First-principles data

[hybrid DFT (HSE06)] (110)-oriented C₁₂H₁₆CaK₂N₁₂O₁₆ surface (No. 12), 2 H termination above 2 O, from the bulk band edges: valence band maximum below the vacuum level = 7.49 eV
[hybrid DFT (HSE06)] (311)-oriented Nd₂HgO₄ surface (No. 12), 0.5 O (out of NdO) termination above a half layer of Hg, O, NdO₀.₅ (out of NdO) and NdO, from the bulk band edges (remark: 4f levels left out): valence band maximum below the vacuum level = 6.39 eV
[r2SCAN+U] mcconnellite (CuCrO₂), (011̄5) surface, a half layer of Cu termination above CrO₂, from the bulk band edges: valence band maximum below the vacuum level = 4.74 eV
[hybrid DFT (HSE06)] (112̄0)-oriented MgZn₇O₈ surface (No. 156), MgZn₃O₄ termination above Zn₄O₄, from the bulk band edges: valence band maximum below the vacuum level = 6.75 eV
[DFT (r2SCAN)] (001)-oriented K₂SrCu(NO₂)₆ surface (No. 69), N termination above 2 O, from the bulk band edges: valence band maximum below the vacuum level = 5.18 eV
[r2SCAN+rVV10] (210)-oriented rock-salt SrS surface (No. 225), a half layer of SrS termination above SrS, from the bulk band edges: valence band maximum below the vacuum level = 4.89 eV
[r2SCAN+rVV10] Al2BiSb (I-42d), (101) surface, ending in half a plane of Al over Bi, from the bulk band edges: valence band maximum below the vacuum level = 4.83 eV
[DFT (r2SCAN)] (001)-oriented BeZnSn₂As₄ surface (No. 82), a half layer of As termination above BeSn, from the bulk band edges: valence band maximum below the vacuum level = 5.15 eV